LaRuRhP2 (I-4m2) by HSE => volume 17.5 A^3/atom